Calculated properties

r²SCAN+rVV10 run on (Mg, O)-codoped rock-salt AlN with 8.33% of the cations replaced by Mg and 8.33% of the anions by O, relaxed lattice parameters and positions (zero stress), one Al44Mg4N44O4 SQS, no configurational averaging finished: mean qB(Al) = 2.54 e, mean qB(Mg) = 1.72 e, mean qB(N) = -2.54 e, mean qB(O) = -1.79 e
r²SCAN+rVV10 run on a vacancy of In in free-standing monolayer InSe (remark: a lower state was found; such values missed their lab check) finished: (+1/+2) charge transition level above the VBM = -0.70 eV, (+1/+2) charge transition level below the CBM = 2.77 eV, ε(+2/+1) vs. vacuum = -6.97 eV
LAK + Boltzmann transport with a constant mean free path run on hexagonal Zr5Pb3Si (P63/mcm), r2SCAN-optimized geometry (remark: not checked against measurements) finished: orbital contribution to the transverse MR ratio (3-axis avg., B·λ = 100 T·nm) = 4.1 %, orbital contribution to the transverse MR ratio (3-axis avg., B·λ = 1000 T·nm) = 79 %, longitudinal orbital MR (three-axis average, field × mean free path = 100 T nm) = 2.0 %, longitudinal orbital MR (three-axis average, field × mean free path = 1000 T nm) = 25 %
LAK on r²SCAN geometries run on In-Ga-Zn oxide (amorphous, 1:2:1 metal atomic ratio), O atom (bonded to 1 In and 2 Ga; 3.65 Å from the defect) at an O vacancy holding one H (charge -1; as H on metal; the missing O was bonded to 1 In and 2 Ga; nearest metals Ga at 1.9 Å, In at 2.5 Å, Ga at 2.7 Å, In at 3.0 Å and In at 3.6 Å) (remark: such values missed their lab check; a learned potential made the glass; metals trap two of the electrons, and in HSE06 such forms are almost never as stable as charge +1; includes a lasting rearrangement of the glass) finished: ¹⁷O quadrupolar coupling constant C_Q = 5.84 MHz
HSE06 on r²SCAN geometries run on In-Ga-Zn oxide (amorphous, 3:1:2 metal atomic ratio), O atom (bonded to 4 In; 3.83 Å from the defect) at interstitial H (charge -1; as H on metal; nearest metals In at 1.7 Å, Ga at 2.9 Å, In at 3.0 Å, In at 3.4 Å and In at 3.4 Å) (remark: such values missed their lab check; a learned potential made the glass; usually not the lowest form at this charge) finished: ¹⁷O quadrupolar coupling constant C_Q = 2.71 MHz
DD-PBE0 run on H at an interstitial site in amorphous In-Ga-Zn oxide (In:Ga:Zn = 5:1:3 at. ratio), EF at the CBM, referenced to ½H2 (remark: a learned potential made the glass; not checked against measurements; some of its traps are shallow in r2SCAN, and may ionise in a larger cell) finished: standard deviation of the formation energy over sites, charge state -1 = 0.31 eV
RPBE//rev-vdW-DF2 run on N2H4(ads) → NH2NH(ads) + H(ads) on Ir(111) at a F precoverage of 7.8 nm⁻², lateral cell area: 1.03 nm² (remark: the barrier may be too high, as the path starts above the reactants' lowest state) finished: activation barrier relative to the adsorbed reactant = 1.71 eV, reverse barrier height, Eb,rev, from products at infinite separation on the surface = 1.10 eV, coverage-induced shift of the transition-state energy from its clean-surface value, both relative to the gas phase = -0.92 eV
B2GP-PLYP-D3(BJ)//ωB97X-D3(BJ) run on gas-phase ion-pair formation e⁻ + TaCl4(NEtMe) → TaCl3(NEtMe)⁺ + Cl⁻ + e⁻ (remark: not checked against measurements) finished: thermodynamic energy threshold E_thr at 0 K = 6.59 eV
r2SCAN run on am-InGaZnO4, Zn atom (neighbours O at 1.96, 1.96, 2.08 and 2.20 Å; H at 1.75 Å; nearest metal Ga at 2.84 Å; 1.75 Å from the defect) at an O vacancy holding two H (charge +1; as two H on metals; the missing O was bonded to 1 Ga and 2 Zn; nearest metals Zn at 1.7 Å, Zn at 2.6 Å, Ga at 3.5 Å, Zn at 3.5 Å and Zn at 3.5 Å) (remark: a learned potential made the glass; this form is never the stable one in HSE06) finished: local s spin magnetization inside the PAW sphere = 0.008 electrons, p-projected spin density integrated over the atomic PAW sphere = 0.024 electrons, d-projected spin population within the atomic PAW sphere = 0.041 electrons
r2SCAN run on silicon, Bi_Si-Sb_Si associate, net charge 0 e (remark: such values missed their lab check; one k-point can split like atoms by about 0.3 eV; the frozen core may make Si's shifts 10 to 20% too large) finished: Si 2p binding-energy shift from the defect-free crystal in the initial-state approximation (average of 3 atoms 2.8 Å from the defect center) = 0.22 eV, Si 2p binding-energy shift from the defect-free crystal in the initial-state approximation (average of 3 atoms 3.7 Å from the defect center) = 0.06 eV, Si 2p binding-energy shift from the defect-free crystal in the initial-state approximation (average of 2 atoms 3.9 Å from the defect center) = 0.11 eV, Si 2p binding-energy shift from the defect-free crystal in the initial-state approximation (average of 3 atoms 4.3 Å from the defect center) = 0.03 eV, Si 2p binding-energy shift from the defect-free crystal in the initial-state approximation (average of 2 atoms 4.4 Å from the defect center) = 0.04 eV, Si 2p binding-energy shift from the defect-free crystal in the initial-state approximation (average of 3 atoms 4.8 Å from the defect center) = 0.05 eV
r²SCAN+rVV10//rev-vdW-DF2 run on bond scission of adsorbed SiH3 that gives SiH2* and H* on nickel (111) (remark: the same calculation in rev-vdW-DF2 missed its lab check) finished: activation barrier relative to the adsorbed reactant = 0.05 eV
r2SCAN run on beta-silicon nitride, Al_Si-Si_N associate, charge +4, Cs symmetry, atom: the defect's Al, with 4 N as neighbours finished: largest principal self-force constant with all other atoms frozen = 27.9 eV/Å², self-force constant along the middle principal axis with the rest of the lattice frozen = 14.1 eV/Å², on-site force constant along the softest direction (all other atoms fixed) = 11.1 eV/Å²
r²SCAN+rVV10 run on Zn/Sn co-substituted wurtzite GaN with cation-site fractions of 8.33% Zn and 8.33% Sn, single-domain, fully relaxed Ga40Zn4Sn4N48 supercell, one special quasi-random structure (remark: not checked against measurements) finished: C11 = 340 GPa, C12 = 133 GPa, C13 = 99 GPa, C33 = 366 GPa, C44 = 88 GPa
DD-RSH-CAM run on gallium nitride, Hf_Ga finished: Hf–N nearest-neighbour bond length for charge +1 = 2.02 Å, off-centre displacement of the Hf atom at charge +1 = 0.04 Å
r²SCAN+rVV10 run on vacant O site near the interface of orthorhombic-phase Hf0.5Zr0.5O2(100) on amorphous SiO2, 5.0 Å into the amorphous SiO2 from interface 1, total charge 0, reaction: Si-Si + H2O → Si-OH + H-Si (remark: one path at one site in one model; may include a change elsewhere in the stack; the start differs between HSE06 and r2SCAN; not checked against measurements) finished: activation barrier in the forward direction = 1.22 eV
HSE06+rVV10 on r²SCAN+rVV10 geometries run on single Mg adatom on free-standing monolayer h-BN with a six-atom ring vacancy (remark: the same calculation in r2SCAN+rVV10 missed its lab check) finished: Eb at the lowest-energy site, relative to the free atom (positive = bound) = 3.76 eV, energy of the lowest-energy site referenced to the adatom on the pristine sheet = -3.59 eV
r²SCAN-D4//ωB97X-D3(BJ) run on GaF2 + F⁻ channel of DEA to gaseous GaF3 (remark: not checked against measurements) finished: thermodynamic energy threshold E_thr at 0 K = 1.75 eV
RPBE run on Si at the (11-22)[1-100] symmetric tilt grain boundary in hcp Ru, 1.06 solute atoms per nm² (remark: the same calculation in r2SCAN missed its lab check) finished: ΔE_seg of the lowest-energy segregation site vs. the most stable bulk Ru site (negative = favourable) = -0.32 eV
CCSD(T)//ωB97X-D3(BJ) run on gas-phase dissociation TiMeCl3 → TiCl3 + CH3 (remark: not checked against measurements; some of this molecule's thresholds have a large triples correction) finished: bond dissociation energy at 0 K = 2.37 eV
r²SCAN+rVV10 run on isolated slab with 8 metal-atom layers built from bulk ferroelectric Pca21 Hf0.5Zr0.5O2 in the (011) orientation, polarization along c, Hf and Zr on alternating planes, (1×2) surface cell of 75 Å² with 3 OH⁻ bound to the positive side and 3 H⁺ to the negative side (remark: not checked against measurements; includes the effect of the field from its faces' net charge; it may have no barrier to the lower form; only metastable) finished: surface excess energy per unit area relative to the parent crystal and gaseous H2O at 0 K, averaged over both sides = 1.224 J/m2, E_form from bulk monoclinic P21/c and free molecular H2O at 0 K = 396.6 meV per cation, relative energy (vs. this slab's lowest-energy structure found) = 20 meV per cation
r²SCAN-D4//ωB97X-D3(BJ) run on gas-phase reaction Si(CH3)3(OCH3) + Si(OCH3)(OSiH3)3 → Si(CH3)3(OSi(OSiH3)3) + CH3OCH3, second reactant: a molecular model of a methoxy group; surface modeled: silica (remark: not checked against measurements) finished: enthalpy barrier at 298 K with respect to the free reactants on the singlet potential energy surface = 283.2 kJ/mol
HSE06 run on F_O in the TiN(001)–m-ZrO2(010)–TiN(001) capacitor stack, at interface 1, 2.0 Å away from the last atomic plane of the electrode, bonded to 1×Ti and 2×Zr, 9.2×10¹³ cm⁻² (remark: one site in one model; not checked against measurements) finished: defect formation energy, EF set by the metal electrode, μ from the total energies of the F2 and O2 molecules = 0.61 eV
rev-vdW-DF2 run on the reaction CH3CH2CH2C* → CH3CH2CHC* + H* on Al/Ir-terminated IrAl(110) (remark: this method missed its lab check) finished: activation barrier relative to the adsorbed reactant = 0.67 eV
HSE06 on r²SCAN+rVV10 geometries run on Ga-doped monoclinic Hf0.5Zr0.5O2 (P21/c) with Ga on 6.25% of cation sites and charge-compensating vacancies on 1.56% of O sites, film constrained in plane to the (001) net of the polar phase, biaxially strained by +1%, own lowest-energy orientation, alloy modeled by one Hf15Zr15Ga2O63 SQS (remark: not checked against measurements) finished: calculated band-gap energy (counting any defect levels) = 5.33 eV